{"compound": "ordered Al₀.₂₅In₀.₇₅Se", "system": "tin substituting for indium (site 2 of 3) in a sheet, substituted fraction x = 1/9", "method": "DFT-PBEsol", "ionisation energy [eV]": 4.63}
{"compound": "CsTlI2", "space_group": "P-3m1", "system": "(10-10) surface, 18.0 Å film", "method": "DFT-PBE", "ionisation energy [eV]": 5.54}
{"compound": "chalcopyrite CuGaS₂", "system": "(110) face, thickness t = 3.8 Å", "method": "DFT (LDA)", "ionisation energy [eV]": 5.86}
{"compound": "rock salt ClNa", "system": "(110) face, thickness t = 14.1 Å", "method": "DFT-PBE", "ionisation energy [eV]": 6.26, "measured": "ClNa (Fm-3m): ionisation energy 8.54 eV (photoelectric threshold)"}
{"compound": "HfS₆SnZr", "system": "two-dimensional (2D) nanosheet", "method": "DFT-PBE", "ionisation energy [eV]": 6.63}
{"compound": "AlSe", "space_group": "C2/m, no. 12", "system": "two-dimensional (2D) nanosheet, number of layers: 5", "method": "rev-vdW-DF2", "ionisation energy [eV]": 5.09}
{"compound": "ZrNCl", "space_group": "R-3m", "system": "sheet, 1 layer", "method": "DFT (r2SCAN)", "ionisation energy [eV]": 6.94}
{"compound": "AsF₆Rb", "space_group": "R-3, no. 148", "system": "(11-20) face, thickness t = 11.4 Å", "method": "DFT (r2SCAN)", "ionisation energy [eV]": 9.91}